{"formula": "NbWMoSe6", "sg": "P3m1", "xc": "DFT (LDA)", "density of states within about 0.2 eV of the Fermi level [states/eV per atom]": 0.309}
{"formula": "tetragonal ordered Sr₀.₂₅Ca₀.₇₅Mg", "sg": "P4/mmm", "xc": "DFT (r2SCAN)", "density of states within about 0.2 eV of the Fermi level [states/eV per atom]": 0.802, "shear modulus (Hill average) [GPa]": 16.52, "Young's modulus (Hill average) [GPa]": 40.52, "elastic constant C11 [GPa]": 53.99, "elastic constant C12 [GPa]": 0.96, "elastic constant C13 [GPa]": 19.21}
{"formula": "tetragonal LaPdGa₂Si", "sg": "I4mm", "xc": "hybrid DFT (HSE06)", "density of states within about 0.2 eV of the Fermi level [states/eV per atom]": 0.252}
{"formula": "orthorhombic Zr₂TiBi", "sg": "Cmcm", "xc": "DFT-PBEsol", "density of states within about 0.2 eV of the Fermi level [states/eV per atom]": 1.101}
{"formula": "TiNiSi4", "sg": "F222", "xc": "hybrid DFT (HSE06)", "density of states within about 0.2 eV of the Fermi level [states/eV per atom]": 0.375}
{"formula": "cubic TiCoCuIr", "sg": "F-43m", "xc": "DFT (LDA)", "density of states within about 0.2 eV of the Fermi level [states/eV per atom]": 1.365, "mean Fermi velocity [10⁵ m/s]": 1.628, "spin polarisation near the Fermi level [%]": -37.66, "largest spin moment on one atom [μB]": 1.057}
{"formula": "cubic DyPd₂Pb", "sg": "Fm-3m", "xc": "TM", "density of states within about 0.2 eV of the Fermi level [states/eV per atom]": 2.199, "mean Fermi velocity [10⁵ m/s]": 1.411, "spin polarisation near the Fermi level [%]": -77.23, "largest spin moment on one atom [μB]": 4.600}
{"formula": "D019 Fe₃Ga", "case": "-1% biaxial strain parallel to (0001)", "xc": "DFT (r2SCAN)", "remark": "doubtful: the average over energy may be far from the value at the Fermi level itself, and can even change the other way", "density of states within about 0.2 eV of the Fermi level [states/eV per atom]": 0.472}
{"formula": "tetragonal SrPdPb₃", "sg": "I4mm", "xc": "r2SCAN+rVV10+SOC", "remark": "doubtful", "density of states within about 0.2 eV of the Fermi level [states/eV per atom]": 0.330}
{"formula": "B2 RuGa", "xc": "HSEsol", "density of states within about 0.2 eV of the Fermi level [states/eV per atom]": 0.549, "mean Fermi velocity [10⁵ m/s]": 7.989}
{"formula": "rhombohedral Ti₂InN", "sg": "R3m", "xc": "revTPSS", "density of states within about 0.2 eV of the Fermi level [states/eV per atom]": 0.568, "mean Fermi velocity [10⁵ m/s]": 2.704}
{"formula": "rhombohedral ordered Sn₀.₆Si₀.₄", "sg": "R-3m", "case": "at 1 GPa", "xc": "DFT (r2SCAN)", "density of states within about 0.2 eV of the Fermi level [states/eV per atom]": 0.029}
{"formula": "orthorhombic CoPdNi", "sg": "Imm2", "case": "-0.8% biaxial strain parallel to (001)", "xc": "DFT-PBEsol", "density of states within about 0.2 eV of the Fermi level [states/eV per atom]": 0.929, "mean Fermi velocity [10⁵ m/s]": 3.116, "spin polarisation near the Fermi level [%]": -69.78, "largest spin moment on one atom [μB]": 1.846, "magnetocrystalline anisotropy (positive for an easy axis) [meV/atom]": -0.012, "magnetocrystalline anisotropy per volume (positive for an easy axis) [MJ/m³]": -0.165}
{"formula": "orthorhombic TaMoRuCo₄Rh", "sg": "Amm2", "case": "ε_[100] = -3%, uniaxial", "xc": "DFT (r2SCAN)", "density of states within about 0.2 eV of the Fermi level [states/eV per atom]": 0.734, "energy relative to the unstrained cell [meV/atom]": 16.78, "uniaxial stress, positive in tension [GPa]": -14.39}
{"formula": "rhombohedral LiRuC₂O₆", "sg": "R-3", "xc": "WC", "density of states within about 0.2 eV of the Fermi level [states/eV per atom]": 0.443, "spin polarisation near the Fermi level [%]": -98.92, "largest spin moment on one atom [μB]": 0.788}
{"formula": "Fe3CoMn2", "sg": "C2/m", "xc": "DFT-PBEsol", "remark": "doubtful", "density of states within about 0.2 eV of the Fermi level [states/eV per atom]": 1.266, "spin polarisation near the Fermi level [%]": 0.87, "largest spin moment on one atom [μB]": 1.531}
{"formula": "BaEuAg2Cu2Ge4", "sg": "C222", "case": "+1% uniaxial strain along [001]", "xc": "hybrid DFT (HSE06)", "density of states within about 0.2 eV of the Fermi level [states/eV per atom]": 0.305, "spin polarisation near the Fermi level [%]": 2.13, "largest spin moment on one atom [μB]": 6.946}
{"formula": "tetragonal CdIn₅Zn₂", "sg": "I4/mmm", "xc": "DFT (r2SCAN)", "remark": "doubtful", "density of states within about 0.2 eV of the Fermi level [states/eV per atom]": 0.437}
{"formula": "cubic Pt₇Pb", "sg": "Fm-3m", "case": "-1% biaxial strain parallel to (110)", "xc": "DFT-PBEsol", "remark": "doubtful: the average over energy may be far from the value at the Fermi level itself, and can even change the other way", "density of states within about 0.2 eV of the Fermi level [states/eV per atom]": 1.122}
{"formula": "rhombohedral LiIr₂CuO₆", "sg": "R3", "xc": "mBEEF", "density of states within about 0.2 eV of the Fermi level [states/eV per atom]": 0.531}
{"formula": "Ge2Sn7C", "sg": "Imm2", "xc": "DFT (r2SCAN)", "density of states within about 0.2 eV of the Fermi level [states/eV per atom]": 0.225}
{"formula": "orthorhombic WTi₂Si₃", "sg": "Amm2", "xc": "r2SCAN+rVV10", "density of states within about 0.2 eV of the Fermi level [states/eV per atom]": 0.416}
{"formula": "orthorhombic CuSbTe₂ (copper antimony ditelluride)", "sg": "Cmmm", "xc": "WC", "density of states within about 0.2 eV of the Fermi level [states/eV per atom]": 0.499}
{"formula": "tetragonal Ca₅Pb₄Al", "sg": "P4/mmm", "case": "at 2 GPa", "xc": "hybrid DFT (HSE06)", "density of states within about 0.2 eV of the Fermi level [states/eV per atom]": 0.309}
{"formula": "hexagonal Ti₂Sn", "sg": "P6₃/mmc", "case": "+2.4% biaxial strain parallel to (10-10)", "xc": "DFT (LDA)", "density of states within about 0.2 eV of the Fermi level [states/eV per atom]": 0.683, "energy relative to the unstrained cell [meV/atom]": 14.31, "mean in-plane stress, positive in tension [GPa]": 5.190}
{"formula": "monoclinic ordered SrMg₀.₅Hg₁.₅", "sg": "Cm", "xc": "GAM", "density of states within about 0.2 eV of the Fermi level [states/eV per atom]": 0.697}
{"formula": "orthorhombic LaRh₂P", "sg": "Cmmm", "xc": "hybrid DFT (HSE06)", "density of states within about 0.2 eV of the Fermi level [states/eV per atom]": 0.281}
{"formula": "hexagonal PtAl₃", "sg": "P6₃/mmc", "xc": "DFT (r2SCAN)", "remark": "doubtful", "density of states within about 0.2 eV of the Fermi level [states/eV per atom]": 0.376}
{"formula": "orthorhombic Pd₅Zn₃", "sg": "Cmmm", "xc": "hybrid DFT (HSE06)", "density of states within about 0.2 eV of the Fermi level [states/eV per atom]": 0.200}
{"formula": "orthorhombic CaPd₃Ge", "sg": "Imma", "case": "constrained to the BaPd₃Ge lattice", "xc": "hybrid DFT (HSE06)", "density of states within about 0.2 eV of the Fermi level [states/eV per atom]": 0.359}
{"formula": "cubic ordered Ta₀.₂₅Nb₀.₇₅B", "sg": "Pm-3m", "case": "ε_[110] = -0.8%, uniaxial", "xc": "DFT-PBEsol", "density of states within about 0.2 eV of the Fermi level [states/eV per atom]": 0.214, "energy relative to the unstrained cell [meV/atom]": 0.881, "uniaxial stress, positive in tension [GPa]": -2.960}
{"formula": "Nb5Se3S", "sg": "Cm", "xc": "optPBE-vdW", "density of states within about 0.2 eV of the Fermi level [states/eV per atom]": 0.574}